Computed values

formula	case	method	remark	0 K thermochemical threshold energy [eV]
the gas-phase dissociative ionization e⁻ + EtOH → CH3CHOH⁺ + H + 2 e⁻	parent molecule: ethanol	CCSD(T)//ωB97X-D3(BJ)	-	10.74
the gas-phase dissociative ionization e⁻ + B(vinyl)2 → B(vinyl) + C2H3⁺ + 2 e⁻	-	B2GP-PLYP-D3(BJ)//ωB97X-D3(BJ)	not checked against measurements; spin-contaminated	12.65
gas-phase negative ion formation via e⁻ + TiF3(NH3) → TiF2(NH3) + F⁻	-	B2GP-PLYP-D3(BJ)//ωB97X-D3(BJ)	not checked against measurements	2.79
the gas-phase dissociative ionization e⁻ + PH(NHMe)2 → P(NHMe)2 + H⁺ + 2 e⁻	-	ωB97M-V//ωB97X-D3(BJ)	not checked against measurements	16.75